First-principles data

PbBaF₆ in R3̄ by r2SCAN -> V_zz(Ba) 5.92 ×10²¹ V/m², asymmetry parameter of the electric field gradient at Ba 0.00, magnitude of the Ba quadrupole coupling constant 33.8 MHz, highest zero-field quadrupole resonance frequency of the Ba nuclei 16.9 MHz, V_zz(Pb) -14.7 ×10²¹ V/m², asymmetry parameter of the electric field gradient at Pb 0.00
TiKF₄ in Pnma by r2SCAN+U shifted to the HSE06 gap -> refractive index in the long-wavelength limit 1.46, high-frequency dielectric constant 2.14, n at 589 nm 1.47, double refraction at long wavelengths 0.049, birefringence (λ = 589 nm) 0.050, Abbe value 63
Ta4NbMo in C2/m by r2SCAN -> imaginary part of the interband dielectric function at 0.5 eV 69, imaginary part of the interband dielectric function at 0.75 eV 48, imaginary part of the interband dielectric function at 1 eV 25, imaginary part of the interband dielectric function at 1.25 eV 15, imaginary part of the interband dielectric function at 1.5 eV 13, imaginary part of the interband dielectric function at 2 eV 15
Gd3CuSnS7 in P63 by r2SCAN -> electron DOS effective mass 1.7 m₀, conduction band effective density of states N_c at 300 K 5.4e+19 per cm³, E(next same-spin CB) − E(lowest CB) 0.09 eV, opposite-spin CB edge relative to the overall CB minimum 0.02 eV, effective mass of a hole (m*_h) 1.4 m₀, hole DOS effective mass 1.5 m₀